Calculated properties

At the transition-state theory on rev-vdW-DF2//r2SCAN+rVV10 level, the ligand transfer F* + SiCl2(CH3)2 → Cl* + SiFCl(CH3)2, which hands Cl to a top Ga atom (originally bonded to 5 F) on a-GaF₃ (1.39 nm² cell) (remark: r2SCAN+rVV10 missed its lab check on barriers; one site of one small amorphous model) shows a log10 of the reaction rate per free site (s⁻¹) from the gas at 1 Torr and 150 °C of 2.2, a log10 of the reaction rate per free site (s⁻¹) from the gas at 1 Torr and 250 °C of 1.8, a log10 of the reaction rate per free site (s⁻¹) from the gas at 1 Torr and 350 °C of 1.6, a log10 k (k in s⁻¹) at 150 °C, starting from the adsorbed state of 8.8, a log10 k (k in s⁻¹) at 250 °C, starting from the adsorbed state of 9.4 and a log10 k (k in s⁻¹) at 350 °C, starting from the adsorbed state of 9.9.
According to LAK on r2SCAN geometries, an O atom (bonded to 1 In and 3 Zn; 2.50 Å from the defect) at interstitial H (charge -1; as a hydroxyl; nearest metals Zn at 2.3 Å, In at 2.5 Å, Zn at 2.6 Å, In at 2.8 Å and In at 2.8 Å) in amorphous In-Ga-Zn oxide (In:Ga:Zn = 2:1:3) (remark: such values missed their lab check; a learned potential made the glass; it may ionize in a larger cell; metals trap two of the electrons, and in HSE06 such forms are almost never as stable as charge +1) has a ¹⁷O NMR quadrupolar coupling parameter C_Q of 2.47 MHz.
At the RPBE at r2SCAN's lattice level, S at the As position complexed with Mg at the Ga position (S_As–Mg_Ga) in cubic GaAs (charge 0, C3v symmetry, local vibrational mode: the 2nd highest of 2, 2-fold degenerate) shows a harmonic frequency calculated in the 64-atom host supercell with one k-point of 331 1/cm.
According to HSE06, P at the Si position complexed with Be at the Si position (P_Si–Be_Si) in 4H-SiC (4H polytype, charge 0, spin 1/2, on the hexagonal site of Si and the quasi-cubic site of Si, about C1 symmetry, nucleus: C with 3 Si at 1.86 Å, with the most spin) has an isotropic HFCC for ¹³C of 70.3 MHz, an anisotropic ¹³C HFC A_aniso (A∥ = A_iso + 2A_aniso) of 52.0 MHz, a Voronoi spin population of the atom of 0.570 electrons, a spin-up minus spin-down s occupation in the atom's PAW sphere of 0.020 electrons and a p contribution to the site's PAW-sphere spin magnetisation of 0.294 electrons.
At the BEEF-vdW on rev-vdW-DF2 geometries level, an ordered monolayer of the phosphonic acid C11H23O3P (R-PO(OH)2 → RPO3H* + H*, R = undec-10-enyl, H* on a surface anion) on bare (101) surface of anatase TiO₂ (5.17 molecules per nm², 2 per cell) (remark: not checked against measurements; protons moved, so the layer isn't quite the equation's product) shows a per-molecule reaction energy ΔE_r (from the uncoated surface and gaseous reactant, ΔE_r < 0 favorable) of -1.89 eV.
According to r2SCAN ΔSCF, a hydroxyl's O at interstitial H (charge -1; with two electrons trapped on metals) in amorphous indium-zinc oxide (2:1 In:Zn) (remark: a learned potential made the glass; most sites may ionize in a larger cell; some sites aren't minima in HSE06; most sites include a lasting rearrangement of the glass; most sites are probably less stable than at charge +1) has a 1σ spread of the O 1s core-level binding-energy shift over 33 sites of 0.36 eV.
According to r2SCAN+rVV10, the etch step I2(g) → I (on the site's neighbour I) + I (on the site's neighbour Si), with the surface's Si-Si (the named bond) parted (the first reaction of I2 near the Si-Si chain bond of (*Si)(*SiH)SiI2; once the site has reacted with 1 HI) on H-terminated Si(110) (one H per surface Si atom) (1.25 nm² cell) (remark: its k-points omit Γ, so the gap may be too wide) has a highest occupied orbital energy of the initial slab on the absolute vacuum scale of -5.56 eV and an energy of the lowest unoccupied state of the initial slab, referenced to vacuum of -3.80 eV.
According to one-shot HSE06 on r2SCAN+rVV10 orbitals and geometries, an m-Hf₀.₅Zr₀.₅O₂ (011) slab in vacuum (P21/c, 8 cation layers) (Hf and Zr in alternate planes, with 3 HF taken up on each face per 38 Å² cell) (remark: not checked against measurements; sensitive to the arrangement of H) has an ionisation potential shift relative to the clean slab (measured from the bulk valence band maximum, averaged over the two faces) of 1.53 eV.
According to r2SCAN, an O atom (neighbours In at 2.05 Å (which has 4 O), In at 2.15 Å (5 O), In at 2.27 Å (5 O); 2.35 Å from the defect) at an O vacancy (charge +2; the missing O was bonded to 2 In and 2 Zn; nearest metals Zn at 2.2 Å, In at 2.5 Å, Zn at 2.6 Å, In at 2.6 Å and Zn at 3.3 Å) in amorphous indium-zinc oxide (1:2 In:Zn) (remark: such values missed their lab check; a learned potential made the glass) has a ¹⁷O NMR quadrupolar coupling parameter C_Q of 5.54 MHz and an EFG asymmetry parameter η of 0.13.
According to rev-vdW-DF2, AlH(CH₃)₂ adsorbed at 17.5 F nm⁻² precoverage on the Al-terminated γ-TiAl(110) surface (1.37 nm² cell) (remark: the surface itself rearranges; an adsorbed state may be short-lived; it may split as it lands; the layer has a lower arrangement that the search missed; the search may have missed a lower arrangement of the layer; may include a further rebuilding of the surface) has a minimum adsorbate–surface H–Al distance of 1.65 angstrom, a d_Al–C of the adsorbed species of 1.95 angstrom and a d_Al–H of the adsorbed species of 1.80 angstrom.
According to LC-ωPBE-D3(BJ)/SMD//B3LYP-D4, the aqueous cleavage of the Ga-O bond of Ga(OH)2(H2O)-OSn(OH)3 (a cluster model of an oxide of In, Ga, Zn or Sn, such as IGZO or ITO) by oxalic acid (3 further explicit waters, etchant at 1 mol/L, a path on which the metal first binds the new group) (remark: this method missed its lab check; the metal has fewer neighbors than in many solids, so may react far more easily than its film; the metal may hold too few waters; ωB97M-V's barriers on metals are below measured ones; forms with a further bridge, which can be much lower, were left out) has an effective activation Gibbs energy at 25 °C (maximum rise above the lowest preceding minimum, reactants included) of 50.4 kJ/mol and a common logarithm of the transition-state theory (TST) rate per bond per second in 1 molar etchant at 25 °C of 4.0.
At the r2SCAN on HSE06 geometries level, O on N's site next to interstitial H in BN (F-43m) (charge +1, spin 1/2, about C3v symmetry, nucleus: B with 4 N at 1.55 to 1.59 Å, 2.68 Å from the atom with the most spin, mean of 6 alike) (remark: this charge is never the stable one; in a test radical the isotropic part was over 25% off the all-electron value) shows an a_iso(¹¹B) of 2.95 MHz and an A_dip(¹¹B) (A∥ = A_iso + 2A_dip) of 1.08 MHz.